DFT results

HSE06-D3(BJ)//r²SCAN+rVV10 run on amorphous HfO2 with 6.7×10¹⁴ OH/cm², reaction O-[C3H9Si]* + InCp → O-In* + [C3H9Si]C5H5 (InCp = (cyclopentadienyl)indium) at a full inhibitor layer of (dimethylamino)trimethylsilane (bound by SiMe3(NMe2) + H* → SiC3H9* + C2H7N; 2.5 per nm²), 1.19 nm² supercell (remark: not checked against measurements; one patch of a glass that a learned potential made) finished: energy of the adsorbed products relative to the separated reactants = 0.34 eV, energy of the separated products relative to the separated reactants = 0.77 eV
transition-state theory on r²SCAN+rVV10 run on clean ruthenium (0001) surface, tetrakis(dimethylamido)hafnium adsorbed on a full inhibitor layer of CF3C2H4SH (bound by CF3C2H4SH → C3H4SF3* + ½ H2; 5.7 per nm²), 1.57 nm² supercell, gas pressure 10 Pa (remark: not checked against measurements; with estimated vibrations) finished: log10 θ_mol,eq (fractional, non-reactive) at 250 °C = -10.9
r²SCAN+rVV10 run on hydroxylated wurtzite ZnO(0001) (5.6 bridging OH/nm²), reaction O-H* + RuCp2 → O-Ru(C5H5)* + CpH (RuCp2 = bis(cyclopentadienyl)ruthenium), 1.08 nm² supercell (remark: not checked against measurements; the polar slab has an unscreened field) finished: energy of the adsorbed products relative to the separated reactants = 0.47 eV, energy of the separated products relative to the separated reactants = 1.47 eV, byproduct desorption energy, E_des = 1.00 eV
r²SCAN+rVV10 run on TiN(100) (clean surface), reaction Ru(tmm)(CO)3 → Ru(tmm)(CO)2* + CO* (Ru(tmm)(CO)3 = tricarbonyl(trimethylenemethane)ruthenium) at a full inhibitor layer of octylphosphonic acid (bound by OctPO3H2 → PC8H18O3* + ½ H2; 5.0 per nm²), less one molecule per cell,, 1.78 nm² supercell (remark: not checked against measurements; from a constrained structure, not a true saddle; its electronic state is in doubt) finished: activation barrier from the adsorbed state = 3.50 eV
r²SCAN+rVV10 run on clean tungsten (110) surface, reaction C11H26NSi* + H2O → C11H27NSi + OH* at a full inhibitor layer of (dimethylamino)dimethyl(octyl)silane (bound by SiMe2(nOct)(NMe2) → SiC11H26N* + CH3*; 1.3 per nm²), 1.48 nm² supercell (remark: this method missed its lab check on layers' densities and losses) finished: energy of the separated products relative to the separated reactants = 1.86 eV, overall reaction energy, separated reactants to separated products (annealed surface) = 1.74 eV
RPBE//r²SCAN+rVV10 run on bare Cu(111), reaction Ru(PhEt)(Et-chd) → Ru(Et-chd)* + PhEt* (Ru(PhEt)(Et-chd) = (1-ethyl-1,4-cyclohexadiene)(ethylbenzene)ruthenium), 1.48 nm² cell (remark: r2SCAN+rVV10 missed its lab check on barriers; the saddle may be that of another motion) finished: activation barrier from the adsorbed state = 1.30 eV, ΔETS (vs. separated reactants) = 1.98 eV
transition-state theory on ωB97M-V//r²SCAN+rVV10 run on methylated a-SiO2 (SiOCH model) with 2.8 Si-CH3 and 1.4 OH per nm², reaction O-H* + CoCp(CO)2 → O-Co(CO)2* + CpH (CoCp(CO)2 = dicarbonyl(cyclopentadienyl)cobalt) at a full inhibitor layer of acetic acid (bound by AcOH + OH* → C2H3O2* + H2O; 0.7 per nm²), 1.45 nm² supercell, gas pressure 10 Pa (remark: not checked against measurements; one patch of a glass that a learned potential made; the slab may have a lower form; with estimated vibrations) finished: common logarithm of the net per-site reaction rate in s⁻¹ at 150 °C, competition from other reactions ignored = -26.6, common logarithm of the net per-site reaction rate in s⁻¹ at 250 °C, competition from other reactions ignored = -21.7, common logarithm of the net per-site reaction rate in s⁻¹ at 350 °C, competition from other reactions ignored = -18.3
transition-state theory on HSE06-D3(BJ)//r²SCAN+rVV10 run on bare noncrystalline Al2O3, reaction [C6H6N]* + Ru(tmm)(CO)3 → [C6H6N]Ru(tmm)(CO)2* + CO (Ru(tmm)(CO)3 = tricarbonyl(trimethylenemethane)ruthenium) at a full inhibitor layer of aniline (bound by aniline → C6H6N* + H*; 2.7 per nm²), 1.11 nm² supercell, gas pressure 10 Pa (remark: not checked against measurements; an unconfirmed saddle; one patch of a glass that a learned potential made; with estimated vibrations) finished: common logarithm of the net per-site reaction rate in s⁻¹ at 150 °C, competition from other reactions ignored = -14.5, common logarithm of the net per-site reaction rate in s⁻¹ at 250 °C, competition from other reactions ignored = -11.6, common logarithm of the net per-site reaction rate in s⁻¹ at 350 °C, competition from other reactions ignored = -9.6
transition-state theory on optB88-vdW//r²SCAN+rVV10 run on bare TaN(100) (cubic, distorted), reaction [C4H12NSi]* + Ta(NMe2)5 → NMe2* + [C4H12NSi]Ta(NMe2)4* (Ta(NMe2)5 = pentakis(dimethylamido)tantalum) at a full inhibitor layer of bis(dimethylamino)dimethylsilane (bound by SiMe2(NMe2)2 → SiC4H12N* + C2H6N*; 1.3 per nm²), 1.54 nm² supercell, gas pressure 10 Pa (remark: not checked against measurements; from a constrained structure, not a true saddle; its electronic state is in doubt; the final products' energy is unknown; the ideal slab's distortion is peculiar to this cell; with estimated vibrations) finished: common logarithm of the net per-site reaction rate in s⁻¹ at 150 °C, competition from other reactions ignored = -63.6, common logarithm of the net per-site reaction rate in s⁻¹ at 250 °C, competition from other reactions ignored = -52.5, common logarithm of the net per-site reaction rate in s⁻¹ at 350 °C, competition from other reactions ignored = -45.0
transition-state theory on HSE06-D3(BJ)//r²SCAN+rVV10 run on hexagonal La2O3(0001) surface with a hydroxyl density of 10.0 OH/nm², reaction O-H* + MoF6 → O-MoF5* + HF (with that O pulled off the surface in the product's settled form), 1.20 nm² supercell, gas pressure 10 Pa (remark: r2SCAN+rVV10 missed its lab check on sticking probabilities; a higher saddle may lie on the way; an unconfirmed saddle; an upper limit; includes a surface proton's move; the slab has a lower form; the surface has many forms, and lower ones may exist) finished: common logarithm of the net per-site reaction rate in s⁻¹ at 150 °C, competition from other reactions ignored = -10.9, common logarithm of the net per-site reaction rate in s⁻¹ at 250 °C, competition from other reactions ignored = -6.6, common logarithm of the net per-site reaction rate in s⁻¹ at 350 °C, competition from other reactions ignored = -3.6, common logarithm of the net per-site reaction rate in s⁻¹ at 450 °C, competition from other reactions ignored = -1.5
transition-state theory on HSE06-D3(BJ)//r²SCAN+rVV10 run on amorphous Si3N4, surface groups: 4.3 NH2/nm² + 4.3 NH/nm², reaction N-[C6H12BO2]* + Hf(NMe2)4 → N-Hf(NMe2)3* + [C6H12BO2]NMe2 (Hf(NMe2)4 = tetrakis(dimethylamido)hafnium) at a full inhibitor layer of pinacolborane (bound by HBpin + H* → BC6H12O2* + H2; 1.7 per nm²), less one molecule per cell,, 1.16 nm² supercell, gas pressure 10 Pa (remark: not checked against measurements; crowded by its periodic images; its edge-sharing tetrahedra may be unusually reactive; one patch of a glass that a learned potential made; the slab has a lower form; with estimated vibrations) finished: lg(k/s⁻¹) for the reaction starting from the adsorbed state, 250 °C = -11.8
transition-state theory on r²SCAN+rVV10 run on amorphous WO3 with 4.1 OH per nm² (a model of tungsten's native oxide), reaction C4H10O3P* + H2O → BuPO3H2 + OH* at a full inhibitor layer of butylphosphonic acid (bound by BuPO3H2 + OH* → PC4H10O3* + H2O; 1.4 per nm²), 1.46 nm² cell, gas at 10 Pa (remark: this method missed its lab check on layers' densities and losses; an approximate top, which may be no true saddle; an unconfirmed saddle; one patch of a glass that a learned potential made; with estimated vibrations) finished: Arrhenius activation energy of the reaction from the adsorbed state at 250 °C = 1.98 eV, lg(A/s⁻¹) for the forward reaction of the adsorbed reactant, T = 250 °C = 15.2, lg(k/s⁻¹) for the reaction starting from the adsorbed state, 250 °C = -3.9, log10 of the reverse rate constant in s⁻¹ at 250 °C = 0.6, log10 of the reactive sticking coefficient at 250 °C = -14.9
transition-state theory on optB88-vdW//r²SCAN+rVV10 run on disordered RuO2 layer on Ru(0001), with 3.8 OH per nm² (a model of ruthenium's native oxide), reaction MoO2Br2 → MoO2Br* + Br*, 1.57 nm² cell, gas at 10 Pa (remark: r2SCAN+rVV10 missed its lab check on sticking probabilities; includes a change of the surface's moments; its electronic state is in doubt; one patch of a glass that a learned potential made; the adsorbed molecule has a nearly broken bond; the saddle may be that of another motion; with estimated vibrations) finished: lg(k/s⁻¹) for the reaction starting from the adsorbed state, 250 °C = 3.3
transition-state theory on rev-vdW-DF2//r²SCAN+rVV10 run on clean rhodium (111) surface, reaction C4H9S* → C4H9* + S* at a full inhibitor layer of butanethiol (bound by BuSH → C4H9S* + ½ H2; 7.0 per nm²), 0.99 nm² supercell (remark: r2SCAN+rVV10 missed its lab check on layers' densities and losses; a lower path may exist; its electronic state is in doubt; r2SCAN+rVV10's magnetism here may be an artefact; with estimated vibrations) finished: log10 of the forward rate constant in s⁻¹ at 250 °C = -0.5
transition-state theory on HSE06-D3(BJ)//r²SCAN+rVV10 run on Si0.5Ge0.5(100) with OH on each dimer's Si and H on its Ge, on alternate sides of the row, reaction Ge-H* + Ru(EtCp)2 → Ge-Ru(EtCp)* + EtCpH (Ru(EtCp)2 = bis(ethylcyclopentadienyl)ruthenium), 1.22 nm² supercell, gas pressure 10 Pa (remark: r2SCAN+rVV10 missed its lab check on sticking probabilities; a lower path may exist; crowded by its periodic images; one random arrangement of the alloy) finished: common logarithm of the net per-site reaction rate in s⁻¹ at 150 °C, competition from other reactions ignored = -15.7, common logarithm of the net per-site reaction rate in s⁻¹ at 250 °C, competition from other reactions ignored = -12.9, common logarithm of the net per-site reaction rate in s⁻¹ at 350 °C, competition from other reactions ignored = -10.9, common logarithm of the net per-site reaction rate in s⁻¹ at 450 °C, competition from other reactions ignored = -9.5
r²SCAN+rVV10 run on clean molybdenum (110) surface, MoF6 adsorbed on a full inhibitor layer of 3-hexyne (bound by hexyne → C6H9* + ½ H2; 3.3 per nm²), less one molecule per cell,, 1.54 nm² supercell (remark: not checked against measurements) finished: non-dissociative adsorption energy (negative if bound) = -3.70 eV
transition-state theory on r²SCAN+rVV10 run on wurtzite CoO(0001) with 5.7 bridging OH per nm² (a model of cobalt's native oxide), reaction O-H* + Ru(tmm)(CO)3 → O-Ru(CO)3(tmm·H)* (Ru(tmm)(CO)3 = tricarbonyl(trimethylenemethane)ruthenium) at a full inhibitor layer of butylphosphonic acid (bound by BuPO3H2 → PC4H10O3* + H*; 2.8 per nm²), 1.40 nm² cell, gas at 10 Pa (remark: not checked against measurements; a higher saddle may lie on the way; a product has no bond to the surface, and might desorb; a surface atom is drawn up, over an unknown barrier; an unconfirmed saddle; other bonds change too; the product can fall back, so it assumes a further step that takes 1 s; the true top may be higher; with estimated vibrations) finished: common logarithm of the net per-site reaction rate in s⁻¹ at 150 °C, competition from other reactions ignored = -10.9, common logarithm of the net per-site reaction rate in s⁻¹ at 250 °C, competition from other reactions ignored = -11.5, common logarithm of the net per-site reaction rate in s⁻¹ at 350 °C, competition from other reactions ignored = -11.8
HSE06-D3(BJ)//r²SCAN+rVV10 run on Cu2O(100) with 5.6 bridging OH per nm² (a model of copper's native oxide), carrying the product of O-H* + Ru(EtCp)(dmpd) → O-Ru(EtCp)* + Hdmpd, reaction Ru(EtCp)* + H2 → RuH(EtCp)* + H* (with that H on an atom that held the fragment), 1.43 nm² cell (remark: not checked against measurements; the precursor's own reaction is doubtful) finished: ΔETS (vs. separated reactants) = 0.74 eV, energy of the adsorbed products relative to the separated reactants, with surface annealing = -0.32 eV
optB88-vdW//r²SCAN+rVV10 run on GaN(0001), with OH on three in four of the top Ga atoms and H2O on the rest, reaction O-H* + HfCl4 → O-HfCl3* + HCl, 1.05 nm² cell (remark: not checked against measurements; other bonds change too; the polar slab has an unscreened field; the slab has a lower form) finished: energy of the adsorbed products relative to the separated reactants = -1.93 eV, energy of the separated products relative to the separated reactants = -1.57 eV, byproduct desorption energy, E_des = 0.36 eV